DFT results

Task: estimate the DFT-PBEsol result for the (0 1 0) Sn<sub>3</sub>Ni<sub>3</sub>Au surface in Cm (8.0 Å slab).
Answer: calculated band gap E<sub>g</sub> 0.0 eV

Q: What does DFT-HSE06 give for Al<sub>4</sub>P<sub>2</sub>BiAs in I-4?
A: The calculated band gap E<sub>g</sub> is 1.5 eV.

Q: What does HSE12 give for the (0 0 1) Ti<sub>2</sub>Zr<sub>2</sub>N<sub>3</sub> surface in C2/m (10.2 Å slab)?
A: The calculated band gap E<sub>g</sub> is 0.0 eV.

Q: What does BEEF-vdW give for the (1 1 0) Al<sub>2</sub>Ru<sub>3</sub>TaTi<sub>4</sub> surface in P4mm (8.5 Å slab)?
A: The calculated band gap E<sub>g</sub> is 0.0 eV.

Task: estimate the DFT-HSE06 result for the (0 0 1) Pd<sub>2</sub>Te surface in I4/mmm (8.2 Å slab).
Answer: calculated band gap E<sub>g</sub> 0.0 eV

Q: What does DFT-HSE06 give for the (0001) AuPt<sub>2</sub> surface in P-3m1 (20.9 Å slab)?
A: The calculated band gap E<sub>g</sub> is 0.0 eV.

Q: What does DFT-HSE06 give for ordered CsRb<sub>2</sub>Au<sub>3</sub>Sb<sub>1.5</sub>As<sub>0.5</sub> in Pm?
A: The calculated band gap E<sub>g</sub> is 1.5 eV.

Task: estimate the MGGAC result for FeMoTa<sub>2</sub> in Fm-3m.
Answer: calculated band gap E<sub>g</sub> 0.0 eV

Task: estimate the HISS result for a (11-20) film of RbScS2 (about 10 Å thick).
Answer: calculated band gap E<sub>g</sub> 3.2 eV

Q: What does DFT (LDA) give for Cu<sub>2</sub>Ca<sub>6</sub>N<sub>4</sub>SO in I4/mmm?
A: The calculated band gap E<sub>g</sub> is 0.0 eV.

Q: What does DFT-PBEsol give for a (100) film of RuRh3 (about 8 Å thick, with Fe for the outermost Ru)?
A: The calculated band gap E<sub>g</sub> is 0.0 eV.

Task: estimate the DFT-HSE06 result for a (100)-cut slab of Cu<sub>5</sub>NiPt<sub>4</sub> (slab thickness of about 13 Å, surface indexed in the ordered cell).
Answer: calculated band gap E<sub>g</sub> 0.0 eV